Computed values

| formula | system | theory | remark | result |
|---|---|---|---|---|
| As at the coincidence interface of Cu(111) with β-Si3N4(0001) | one solute atom per 0.50 nm², matched at 9:1 surface cells, rotated by 0°, Si3N4 strained by -0.3% and -0.3% | RPBE | the same calculation in r2SCAN missed its lab check; an idealized interface, with no sites tried inside the Si3N4; the conductor would break within itself first; the fracture surfaces are metastable; holds only for this coverage, as the guest rebuilds the face; includes a transfer of charge that parted faces wouldn't have | Rice-Wang change in the work of separation per solute atom (negative if embrittling) (solute on the Si3N4 fracture surface) 0.23 eV |
| Y at the Σ13 (510)[001] STGB in bcc Mo | area per solute atom of 0.76 nm² | RPBE | only its sign in r2SCAN was checked against measurements | Rice-Wang change in the work of separation per solute atom (negative if embrittling) (solute at its most stable site on either fracture surface) -1.25 eV |
| W solute atom at a CSL interface of Cu(111) and Ti(0001) | one solute atom per 0.66 nm², with Ti strained -0.6% and -0.6% to fit a 4:3 surface-cell match at 30° rotation | RPBE | the same calculation in r2SCAN missed its lab check; an idealized interface, with no sites tried inside the Ti; the conductor would break within itself first | Rice-Wang change in the work of separation per solute atom (negative if embrittling) (solute on the Ti fracture surface) 1.09 eV |
| Zn segregated to the coincidence interface between Cu(001) and TiN(001) | 0.83 nm² of interface per solute atom, surface cell ratio 13:9, relative rotation 33.7°, residual TiN strain 1.5% / 1.5% | PBEsol | the same calculation in r2SCAN missed its lab check; an idealized interface, with no sites tried inside the TiN | Rice-Wang change in the work of separation per solute atom (negative if embrittling) (solute on the Cu fracture surface) -0.32 eV |
| Cl at the coincidence interface of Ru(0001) with N-terminated WC-type TaN(0001) | one solute atom per 1.01 nm², matched at 16:13 surface cells, rotated by 13.9°, TaN strained by 2.2% and 2.2% | PBEsol | the same calculation in r2SCAN missed its lab check; an idealized interface, with no sites tried inside the TaN; the fracture surfaces are metastable | Rice-Wang change in the work of separation per solute atom (negative if embrittling) (solute on the TaN fracture surface) -4.81 eV |
| Ru substituting for Al at the coincidence interface of Al3Sc(111) with N-terminated wurtzite AlN(000-1) | one solute atom per 1.16 nm², matched at 4:13 surface cells, rotated by 13.9°, AlN strained by 3.2% and 3.2% | PBEsol | the same calculation in r2SCAN missed its lab check; an idealized interface, with no sites tried inside the AlN; the conductor would break within itself first; the fracture surfaces are metastable | Rice-Wang change in the work of separation per solute atom (negative if embrittling) (solute on the Al3Sc fracture surface) 0.56 eV |
| Zn at the Mo(110)/TaN(0001) coincidence interface with Ta-terminated WC-type TaN | 1.05 nm² of interface per solute atom, surface cell ratio 15:14, relative rotation 0.4°, residual TaN strain 1.4% / -0.7% | r2SCAN | this method missed its lab check; an idealized interface, with no sites tried inside the TaN; the host has moments that may be an artifact | Rice-Wang change in the work of separation per solute atom (negative if embrittling) (solute on the Mo fracture surface) -0.74 eV; change in the work of separation per area (solute on the Mo fracture surface) -0.11 J/m² |
| interstitial boron at the coincidence boundary between Al₃Sc(111) and the O-terminated (0001) surface of α-quartz SiO₂ | 0.87 nm² of interface per solute atom, surface cell ratio 3:4, relative rotation 30°, residual SiO₂ strain 1.7% / 1.7% | PBEsol | the same calculation in r2SCAN missed its lab check; an idealized interface, with no sites tried inside the SiO2; the partner has distorted; depends on the coverage, as the displaced atoms near their own image; the fracture surfaces are metastable; may depend strongly on the coverage; a lower structure may exist; the conductor would break within itself first; the bare oxygen-rich face may have a lower form | Rice-Wang change in the work of separation per solute atom (negative if embrittling) (solute on the Al3Sc fracture surface) 0.73 eV |
| As substituting for Si at the coincidence interface of Si-terminated NiSi2(111) with O-terminated α-quartz SiO2(0001) | one solute atom per 0.88 nm², matched at 7:4 surface cells, rotated by 19.1°, SiO2 strained by 2.4% and 2.4% | r2SCAN | this method missed its lab check; an idealized interface, with no sites tried inside the SiO2; the partner has distorted; the conductor would break within itself first; the bare oxygen-rich face may have a lower form | Rice-Wang change in the work of separation per solute atom (negative if embrittling) (solute on the NiSi2 fracture surface) -0.80 eV; change in the work of separation per area (solute on the NiSi2 fracture surface) -0.15 J/m² |
| Ru at the Cu(111)/h-BN interface (coherent, 2 BN layers) | 0.66 nm² of interface per solute atom, surface cell ratio 1:1, relative rotation 0°, residual BN strain 0.7% / 0.7% | rev-vdW-DF2 | the same calculation in r2SCAN missed its lab check; an idealized interface, with no sites tried inside the BN | Rice-Wang change in the work of separation per solute atom (negative if embrittling) (solute on the Cu fracture surface) 0.02 eV |
| germanium impurity at the (112̄3)[11̄00] symmetric tilt boundary in hexagonal close-packed ruthenium | area per solute atom of 0.83 nm² | RPBE | only its sign in r2SCAN was checked against measurements | Rice-Wang change in the work of separation per solute atom (negative if embrittling) (solute at its most stable site on either fracture surface) -1.30 eV |
| Ru-site Co at the commensurate RuAl(110)/3C-SiC(111) heterointerface, Si-terminated on the SiC side | 1.64 nm² of interface per solute atom, surface cell ratio 13:20, relative rotation 16.1°, residual SiC strain 0.8% / -1.3% | r2SCAN | this method missed its lab check; an idealized interface, with no sites tried inside the SiC; includes a transfer of charge that parted faces wouldn't have | Rice-Wang change in the work of separation per solute atom (negative if embrittling) (solute on the SiC fracture surface) 1.00 eV; change in the work of separation per area (solute on the SiC fracture surface) 0.10 J/m² |
| interstitial nitrogen at the (114)/[11̄0] symmetric tilt boundary in WSi₂ (C11b structure) | area per solute atom of 0.82 nm² | PBEsol | not checked against measurements | Rice-Wang change in the work of separation per solute atom (negative if embrittling) (solute at its most stable site on either fracture surface) -1.90 eV |
| substitutional Zr at the Al site of the Σ5 (310)[001] symmetric tilt grain boundary in CsCl-type RhAl | area per solute atom of 0.84 nm² | PBEsol | not checked against measurements | Rice-Wang change in the work of separation per solute atom (negative if embrittling) (solute at its most stable site on either fracture surface) 0.16 eV |
| Ag_Co at the Si-terminated CoSi₂(111)/β-Si₃N₄(0001) coincidence interface | 0.49 nm² of interface per solute atom, surface cell ratio 4:1, relative rotation 0°, residual Si₃N₄ strain -1.2% / -1.2% | r2SCAN | this method missed its lab check; an idealized interface, with no sites tried inside the Si3N4; depends on the coverage, as the cell is narrow; the fracture surfaces are metastable | Rice-Wang change in the work of separation per solute atom (negative if embrittling) (solute on the CoSi2 fracture surface) -0.49 eV; change in the work of separation per area (solute on the CoSi2 fracture surface) -0.16 J/m² |
| P-segregated Cu(111)/3C-SiC(1̄1̄1̄) coincidence interface, C-terminated | 0.72 nm² of interface per solute atom, surface cell ratio 13:9, relative rotation 13.9°, residual SiC strain -1.4% / -1.4% | RPBE | the same calculation in r2SCAN missed its lab check; an idealized interface, with no sites tried inside the SiC | Rice-Wang change in the work of separation per solute atom (negative if embrittling) (solute on the Cu fracture surface) -0.03 eV |
| Zn-for-Cu substitution at the (112)[11̄0] symmetric tilt grain boundary in the θ phase CuAl₂ | area per solute atom of 0.83 nm² | PBEsol | not checked against measurements; the fracture surfaces are metastable | Rice-Wang change in the work of separation per solute atom (negative if embrittling) (solute at its most stable site on either fracture surface) -0.31 eV |
| Ru at the Ir(111)/TaN(0001) coincidence interface with Ta-terminated WC-type TaN | 1.02 nm² of interface per solute atom, surface cell ratio 16:13, relative rotation 13.9°, residual TaN strain 2.7% / 2.7% | r2SCAN | this method missed its lab check; an idealized interface, with no sites tried inside the TaN; the host has moments that may be an artifact; the conductor would break within itself first | Rice-Wang change in the work of separation per solute atom (negative if embrittling) (solute on the Ir fracture surface) -0.15 eV; change in the work of separation per area (solute on the Ir fracture surface) -0.02 J/m² |
| Zr at the Σ5 (310)[001] symmetric tilt grain boundary in fcc Rh | one solute atom per 0.91 nm² | PBEsol | only its sign in r2SCAN was checked against measurements | Rice-Wang change in the work of separation per solute atom (negative if embrittling) (solute left where the cleavage finds it) 0.48 eV |
| Ni at the Rh(111)/α-quartz SiO₂(0001) coincidence interface with O-terminated SiO₂ | 0.81 nm² of interface per solute atom, surface cell ratio 13:4, relative rotation 13.9°, residual SiO₂ strain -1.5% / -1.5% | PBEsol | the same calculation in r2SCAN missed its lab check; an idealized interface, with no sites tried inside the SiO2; the fracture surfaces are metastable; the bare oxygen-rich face may have a lower form | Rice-Wang change in the work of separation per solute atom (negative if embrittling) (solute on the Rh fracture surface) 0.06 eV |
| Ge-segregated Mo(110)/3C-SiC(111) coincidence interface, Si-terminated | 0.84 nm² of interface per solute atom, surface cell ratio 6:5, relative rotation 19.5°, residual SiC strain 2.3% / 0.2% | RPBE | the same calculation in r2SCAN missed its lab check; an idealized interface, with no sites tried inside the SiC | Rice-Wang change in the work of separation per solute atom (negative if embrittling) (solute on the Mo fracture surface) -1.52 eV |
| Pd at the Ir(111)/TiN(111) coincidence interface with Ti-terminated TiN | 1.02 nm² of interface per solute atom, surface cell ratio 16:13, relative rotation 13.9°, residual TiN strain 0.8% / 0.8% | r2SCAN | this method missed its lab check; an idealized interface, with no sites tried inside the TiN; the conductor would break within itself first | Rice-Wang change in the work of separation per solute atom (negative if embrittling) (solute on the TiN fracture surface) -0.88 eV; change in the work of separation per area (solute on the TiN fracture surface) -0.14 J/m² |
| C at the Σ11 (332)[1-10] symmetric tilt grain boundary in bcc W | one solute atom per 0.94 nm² | RPBE | only its sign in r2SCAN was checked against measurements | Rice-Wang change in the work of separation per solute atom (negative if embrittling) (solute at its most stable site on either fracture surface) 0.62 eV |
| Co solute atom at a CSL interface of Mo(110) and Ti(0001) | one solute atom per 1.05 nm², with Ti strained 1.4% and -0.6% to fit a 15:14 surface-cell match at 0.4° rotation | PBEsol | the same calculation in r2SCAN missed its lab check; an idealized interface, with no sites tried inside the Ti; the partner has distorted | Rice-Wang change in the work of separation per solute atom (negative if embrittling) (solute on the Mo fracture surface) 1.75 eV |
| Ru solute atom at a CSL interface of Ir(111) and Ti(0001) | one solute atom per 1.02 nm², with Ti strained 2.7% and 2.7% to fit a 16:13 surface-cell match at 13.9° rotation | r2SCAN | this method missed its lab check; an idealized interface, with no sites tried inside the Ti; the interface's composition is only metastable; a lower structure may exist; the conductor would break within itself first | Rice-Wang change in the work of separation per solute atom (negative if embrittling) (solute on the Ir fracture surface) -0.14 eV; change in the work of separation per area (solute on the Ir fracture surface) -0.02 J/m² |
| Ir at the coincidence interface of Cu(111) with Ru(0001) | one solute atom per 0.72 nm², matched at 13:12 surface cells, rotated by 16.1°, Ru strained by -2.7% and -2.7% | r2SCAN | this method missed its lab check; an idealized interface, with no sites tried inside the Ru; the conductor would break within itself first | Rice-Wang change in the work of separation per solute atom (negative if embrittling) (solute on the Ru fracture surface) 1.44 eV; change in the work of separation per area (solute on the Ru fracture surface) 0.32 J/m² |
| Ga at the Σ17 (410)[001] symmetric tilt grain boundary in fcc Cu | one solute atom per 0.79 nm² | PBEsol | only its sign in r2SCAN was checked against measurements | Rice-Wang change in the work of separation per solute atom (negative if embrittling) (solute at its most stable site on either fracture surface) -0.31 eV |
| Ti at a Ni site of the [001] Σ5 (210) symmetric tilt grain boundary in C1 (CaF2-type) NiSi₂ | area per solute atom of 1.30 nm² | PBEsol | not checked against measurements; the cut leaves faces that lie above the crystal's plain ones | Rice-Wang change in the work of separation per solute atom (negative if embrittling) (solute left where the cleavage finds it) 0.31 eV |
| P substituting Co at the Σ3 (112)[11̄0] symmetric tilt GB in Fm3̄m fluorite CoSi₂ | area per solute atom of 1.04 nm² | PBEsol | not checked against measurements; a lower, rearranged form isn't counted; the fracture surfaces are metastable | Rice-Wang change in the work of separation per solute atom (negative if embrittling) (solute at its most stable site on either fracture surface) -1.97 eV |
| Mn substituting for Ru at the coincidence interface of RuAl(110) with O-terminated α-quartz SiO2(0001) | one solute atom per 1.26 nm², matched at 10:6 surface cells, rotated by 0°, SiO2 strained by 1.1% and -1% | PBEsol | the same calculation in r2SCAN missed its lab check; an idealized interface, with no sites tried inside the SiO2; the partner has distorted; the interface was relaxed in a higher electronic state; the conductor would break within itself first; the fracture surfaces are metastable; the bare oxygen-rich face may have a lower form | Rice-Wang change in the work of separation per solute atom (negative if embrittling) (solute on the RuAl fracture surface) 0.55 eV |
| Si→Ni substitution at the coincident-site-lattice interface of C54 TiSi₂(001) and cubic 3C-SiC(111) (Si-terminated) | 0.59 nm² per solute atom, 3:7 coincidence of surface unit cells, 10.7° in-plane rotation, strain in SiC of 1.6% and 1%, a-axis shortest and c-axis longest | PBEsol | the same calculation in r2SCAN missed its lab check; an idealized interface, with no sites tried inside the SiC | Rice-Wang change in the work of separation per solute atom (negative if embrittling) (solute on the TiSi2 fracture surface) 0.22 eV |
| Pt at the coincidence interface of Cu(111) with Ta-terminated WC-type TaN(0001) | one solute atom per 0.66 nm², matched at 4:3 surface cells, rotated by 30°, TaN strained by -0.6% and -0.6% | r2SCAN | this method missed its lab check; an idealized interface, with no sites tried inside the TaN; the host has moments that may be an artifact; the conductor would break within itself first | Rice-Wang change in the work of separation per solute atom (negative if embrittling) (solute on the Cu fracture surface) 0.23 eV; change in the work of separation per area (solute on the Cu fracture surface) 0.06 J/m² |